Computed values

Within BEEF-vdW, Li at the Hg position (LiHg) (site 2 of 3) in ordered Cd0.25Hg0.75Te (space group R3m, #160) (1-in-12 replacement) is found to have a theoretical gap between filled and empty levels of 0.000 eV. Sn substituting for As (site 4 of 5) in Ga4B2As5Sb (space group P3m1) (20% Sn) was studied in DFT (PBEsol), where its theoretical gap between filled and empty levels equals 0.000 eV. Within DSH, a neutral P vacancy (VP) (site 2 of 2) in Al7P2As3Sb2 (space group R3m, #160) (supercell of 56 atoms) (remark: doubtful) is found to have a theoretical gap between filled and empty levels of 0.000 eV, a net spin moment of the cell of 0.500 μB and a largest spin moment on one atom of 0.045 μB. Within evGW0@r2SCAN, N at the O position (NO) in Na2H4AlO4Cl (space group P4/nmm, #129) (1-in-16 replacement) is found to have a theoretical gap between filled and empty levels of 5.857 eV.